Calculated properties

| crystal | symmetry | method | energy of formation [eV per atom] |
|---|---|---|---|
| Y3Ge6N11 | P4bm, no. 100 | r²SCAN | -0.7 |
| ordered ZrSn0.5Ge1.5 | Pmma, no. 51 | r²SCAN | -0.6 |
| Mn3CuCl8 | C2/m, no. 12 | r2SCAN+rVV10 | -1.4 |
| CuRb3Te2 | R-3c, no. 167 | r2SCAN+rVV10 | -0.9 |